When the reaction SiH2Cl2(g) → SiHCl2* + H* (dissociative adsorption) at neighbouring atoms of two dimers in one row (bare Si and bare Si) on H/Si(001)-(2×1), H-covered everywhere but the reaction site (periodic surface cell, 2.36 nm²) is calculated with transition-state theory on RPBE//r²SCAN+rVV10 (remark: r2SCAN+rVV10 missed its lab check on barriers; a barrierless path may exist), the log10 of the rate of crossing the barrier in s⁻¹ (from the gas at 1 Torr, per free site, 400 °C) is 0.2, the log10 of the rate of crossing the barrier in s⁻¹ (from the gas at 1 Torr, per free site, 600 °C) is 0.7, the log10 of the rate of crossing the barrier in s⁻¹ (from the gas at 1 Torr, per free site, 800 °C) is 1.0 and the log10 of the rate of crossing the barrier in s⁻¹ (from the gas at 1 Torr, per free site, 1000 °C) is 1.3.
We ran transition-state theory on r²SCAN+rVV10 on the etch step (*O)Si(OH)3 + HCOOH(g) → *OH + Si(OCHO)(OH)3(g) (HCOOH breaking the last Si-O back bond; once the site has reacted with 2 H2O) on amorphous SiO2 surface with a coverage of 4.1 OH/nm² (Si center with Si-O distances of 1.61, 1.61, 1.63 and 1.65 Å before reaction, 1.63 Å bond cleaved, 1.45 nm² simulation cell) (remark: this method missed its lab check on barriers; a higher saddle may lie on the way; one patch of a glass that a learned potential made; one site of one small amorphous model; the products lie above the transition state; the surface is metastable, as it has a lower form) and found that its log10 of the rate of crossing the barrier in s⁻¹ (from the gas at 1 Torr, per free site, 250 °C) is -7.0, its log10 of the rate of crossing the barrier in s⁻¹ (from the gas at 1 Torr, per free site, 600 °C) is -4.3, its log10 of the rate constant of crossing the barrier in s⁻¹ (from the adsorbed state, 25 °C) is -15.1, its log10 of the rate constant of crossing the barrier in s⁻¹ (from the adsorbed state, 250 °C) is -3.7 and its log10 of the rate constant of crossing the barrier in s⁻¹ (from the adsorbed state, 600 °C) is 2.4.
We ran transition-state theory on rev-vdW-DF2//r²SCAN+rVV10 on the etch step (*Ge)2(*GeH)SiH + H2O(g) → (*Ge)2SiH(OH) + *GeH2 (H2O breaking the Si-Ge dimer bond) on (100)-(2×1) Si0.5Ge0.5 with one H on each dimer atom (one Si at the site coordinated before the step to H at 1.49 Å and Ge at 2.38, 2.39 and 2.44 Å, 1.22 nm² simulation cell) (remark: r2SCAN+rVV10 missed its lab check on barriers; one random arrangement of the alloy) and found that its log10 of the rate of crossing the barrier in s⁻¹ (from the gas at 1 Torr, per free site, 25 °C) is -13.1, its log10 of the rate of crossing the barrier in s⁻¹ (from the gas at 1 Torr, per free site, 250 °C) is -6.3, its log10 of the rate of crossing the barrier in s⁻¹ (from the gas at 1 Torr, per free site, 600 °C) is -2.6 and its log10 of the rate constant of crossing the barrier in s⁻¹ (from the adsorbed state, 25 °C) is -5.7.
When the etch step (*Ge)2GeF2 + HF(g) → (*Ge)GeF3 + *GeH (HF breaking the Ge-Ge back bond; once the site has reacted with 1 HF) on Ge(111):H (1 H per top Ge) (supercell cross-section 1.25 nm²) is calculated with transition-state theory on HSE06-D3(BJ)//r²SCAN+rVV10 (remark: r2SCAN+rVV10 missed its lab check on barriers), the log10 of the rate of crossing the barrier in s⁻¹ (from the gas at 1 Torr, per free site, 25 °C) is -20.3, the log10 of the rate of crossing the barrier in s⁻¹ (from the gas at 1 Torr, per free site, 250 °C) is -10.4, the log10 of the rate of crossing the barrier in s⁻¹ (from the gas at 1 Torr, per free site, 600 °C) is -5.0, the log10 of the rate constant of crossing the barrier in s⁻¹ (from the adsorbed state, 25 °C) is -16.3, the log10 of the rate constant of crossing the barrier in s⁻¹ (from the adsorbed state, 250 °C) is -4.1 and the log10 of the rate constant of crossing the barrier in s⁻¹ (from the adsorbed state, 600 °C) is 2.4.